Crystal & Symmetry & Case & Method & Remark & Result \\
\hline
R-3m GeSb2Te4(0001) on P-3m1 HfS2(0001) & - & - & r2SCAN+rVV10 with HSE06 band edges & this method missed its lab check & barrier height for electrons going from HfS2 to GeSb2Te4 -0.04 eV \\
Y5Co2Al & I4/mcm & - & r²SCAN & - & average Bader volume of Y 19.9 Å3; average Bader volume of Co 27.8 Å3; average Bader volume of Al 42.2 Å3 \\
BaIrSn2 & Cmcm & - & r²SCAN & - & modulus of the iridium nuclear quadrupole coupling e²Qq/h 199 MHz; frequency of the uppermost Ir NQR line 114 MHz \\
YbPdAuSi2 & I-4m2 & - & r²SCAN & - & EFG Vzz (Pd) 0.30 ×10²¹ V/m²; modulus of the palladium nuclear quadrupole coupling e²Qq/h 4.79 MHz; frequency of the uppermost Pd NQR line 1.44 MHz; EFG Vzz (Au) -0.74 ×10²¹ V/m²; quadrupole asymmetry parameter for gold 0.00 \\
La4ZnN2 & Cmcm & - & r²SCAN & - & V/N 23.9 Å3/atom \\
diamond cubic Si & Fd-3m & Cd on Si's site & DD-RSH-CAM & - & zero-phonon line (ZPL) for hole capture at q = -1 0.59 eV; structural relaxation energy after a defect of charge -1 captures a hole 0.09 eV; mean phonon energy Eph for capture of a hole by the -1 charge state 46 meV; photoluminescence peak energy for radiative recombination of a valence-band hole with the defect in charge state -1 0.49 eV; emission FWHM at 300 K for hole capture in charge state -1 0.18 eV \\
Cd5TeSe4 & P3m1 & point defect V_Se, Wyckoff position 1a (0, 0, 0.12) & HSE & further charges may be stable & (0/2+) charge transition level above the VBM 0.35 eV; (0/2+) charge transition level below the CBM 0.51 eV \\
Au6Zn12Sn & R-3m & 197Au Mössbauer parameters & r²SCAN & - & electric quadrupole splitting at the gold nucleus 0.78 mm/s; EFG Vzz (Au) 7.16 ×10²¹ V/m²; quadrupole asymmetry parameter for gold 0.39 \\
Rb2AuGaCl6 & P1 & 197Au Mössbauer parameters & r2SCAN+rVV10 & - & electric quadrupole splitting at the gold nucleus -4.28 mm/s; EFG Vzz (Au) -40.3 ×10²¹ V/m²; quadrupole asymmetry parameter for gold 0.05 \\
V12Cr & R-3m & - & r2SCAN+SOC & - & magnetic anisotropy constant K 0.0025 MJ/m³; magnetic anisotropy energy (MAE) 0.0007 meV per magnetic atom \\
CoPt4Cu & P4/mmm & - & r2SCAN+SOC & - & orbital magnetic moment of cobalt with spins along c 0.075 μ_B; orbital magnetic moment of cobalt with spins along [110] 0.040 μ_B \\
Y5Ir2Pd & I4/mcm & - & r²SCAN & - & EFG Vzz (Ir) -17.9 ×10²¹ V/m²; quadrupole asymmetry parameter for iridium 0.37; modulus of the iridium nuclear quadrupole coupling e²Qq/h 353 MHz; frequency of the uppermost Ir NQR line 180 MHz \\
CoMnCr2O6 & R3 & - & r²SCAN & - & Curie point temperature 234 K; mean-field critical temperature 320 K; Curie–Weiss θ -203 K; bandwidth of spin-wave excitations 78 meV; magnon stiffness 154 meV Å²; exchange constant A 3.8 pJ/m \\
AgAuCl4 & C2/c & - & HSE06+SOC & - & Seebeck coeff. (intrinsic, 3rd most conductive direction, 900 K) 310 μV K⁻¹ \\
Sr6AsP2 & Pnnm & - & r2SCAN+rVV10 & - & As 4s orbital occupancy per atom 1.8; centroid of the occupied As 4s PDOS (E_VBM = 0) -10.31 eV; As 4p orbital occupancy per atom 5.0; centroid of the occupied As 4p PDOS (E_VBM = 0) -2.19 eV; P 3p orbital occupancy per atom 5.0; centroid of the occupied P 3p PDOS (E_VBM = 0) -2.26 eV \\
Na2InCrO4 & P2/m & - & r2SCAN+SOC & - & orbital moment μL of Cr for spins parallel to [0.62 0 1] -0.025 μ_B \\